DFT results

1. gallium(II) sulfide, point defect As_S in a sheet, 1 out of 18: HSE06@PBE conduction band minimum below the vacuum level 5.54 eV
2. alpha-cristobalite-like carbon dioxide, point defect B_C, doped with 12.5% boron: GGA-PBE (remark: doubtful: the moment doesn't fit the electron count, so bands are partly filled on this k-mesh) net μ_spin per cell 0.660 μB, maximum local spin moment 0.055 μB
3. hafnium disulphide, sheet: GGA-PBEsol lattice parameter a 3.491 Å, average nearest-neighbor distance ⟨d_NN⟩ 2.552 Å, geometric thickness (center to center of the outermost atoms) 3.130 Å, mean nearest-neighbour (NN) distance of sulfur for a coordination number of 3 2.552 Å
4. Y2ScAlN4 (space group R-3m), C substituting for N (next to 3 Al and 3 Y), 1 in 16: r²SCAN substitutional energy 3.59 eV
5. WMoSe4, sheet: HSE06@PBE conduction band minimum below the vacuum level 3.27 eV
6. Al5P4As (space group I-4), (100) surface, 8.8 Å film: HSE calculated E_g (direct) 1.510 eV
7. tetragonal YInV2O8 (space group No. 82): GGA-PBEsol formation energy from the elements -2.58 eV/atom
8. monoclinic CdMg2Zn2Te5 (space group No. 6): PET-OMat-S (machine-learned potential) arithmetic mean of the Voigt and Reuss shear moduli 15.56 GPa, aggregate Young's modulus Y (VRH) 40.92 GPa, highest Γ-point phonon frequency of the simulation cell 263.8 1/cm, alloy formation enthalpy from the Cm parent compounds CdZn4Te5 and CdMg4Te5 8.576 meV atom⁻¹, VRH Poisson's ratio 0.315, longitudinal sound velocity v_l (polycrystalline) 3.503 km/s
9. hexagonal Mg2PtSi (space group No. 194): r²SCAN N(E) within ~0.4 eV of E_F 0.212 states/eV per atom
10. cubic STO: vdW-DF-cx calculated largest spacing between adjacent energy levels near the Fermi level 1.849 eV, calculated energy of the lowest unoccupied state relative to the highest occupied state 1.849 eV [measured: band gap = 3.25 eV (cubic perovskite)]
11. In2GaP3 (space group I-4m2), (100) surface, 6.1 Å film: GGA-PBE ionisation energy 5.10 eV
12. trigonal MoSTe (space group No. 156), point defect V_Mo× (site 2 of 4), periodic cell with 36 atoms: PBE+D3(BJ) average outward relaxation of the first-neighbor shell around the defect 0.171 Å, maximum atomic displacement in the host lattice 0.279 Å
13. TiTaC2 (space group R-3m), (11-20) surface, 9.3 Å film: GGA-PBEsol work function 4.07 eV
14. HfTiGe2Si2 (space group F222), (110) surface, 4.3 Å film: GGA-PBE work function 3.56 eV
15. cubic perovskite cesium calcium chloride (space group No. 221): GGA-PBE volume 32.7 Å³ per atom
16. CeSn3, (111) film, roughly 8 Å in thickness, outermost Ce sites occupied by La: r²SCAN total magnetic moment per atom 0.10 μB/atom
17. monoclinic Mg3Zn2O5 (space group No. 12): SevenNet-l3i5 (machine-learned potential) volume 9.9 Å³ per atom
18. monoclinic Ba2ZnO3 (space group No. 15), point defect V_O× (site 3 of 4), relative to the pure elements, supercell of 24 atoms: GGA-PBE (remark: doubtful: it includes the strain energy of another functional's geometry) ΔE_f 4.39 eV
19. baddeleyite (zirconium dioxide), point defect N_O (4-fold site), doped with 6.25% nitrogen: GGA-PBE lattice parameter a 5.162 Å, b-axis lattice constant 5.286 Å, unit-cell parameter c 5.405 Å, average nearest-neighbor distance at the 4-coordinate dopant site 2.252 Å, volume change per atom 0.639 %
20. tungsten telluride, sheet: HSE conduction band minimum below the vacuum level 3.30 eV
21. NiFe, (101) film, roughly 8 Å in thickness, outermost Fe sites occupied by Ru: GGA-PBE work function 5.17 eV
22. rhombohedral TaNbC2(11-20) surface (space group No. 166), 4.7 Å thick: GGA-PBEsol E_surf 3.64 J/m^2
23. Ni2GeSi (space group Pmc21), (010) surface, 11.3 Å film: revPBE work function 3.99 eV
24. trigonal SrMg2Bi2(11-20) surface (space group No. 164), 9.6 Å thick: GGA-PBEsol ionisation energy 4.08 eV